{"compound": "diamond cubic Si", "space_group": "Fd-3m", "system": "B on Si's site next to interstitial Fe, charge 0, spin 3/2, about C3v symmetry, nucleus: Si with 1 B at 2.13 Å, 3 Si at 2.37 to 2.47 Å and 1 Fe at 2.56 Å, 2.56 Å from the atom with the most spin, mean of 3 alike", "method": "PBEsol on HSE06 geometries", "remark": "the isotropic part lacks core polarization", "isotropic ²⁹Si hyperfine coupling a [MHz]": -2.76, "axial ²⁹Si hyperfine coupling b (A∥ = a + 2b) [MHz]": -1.42}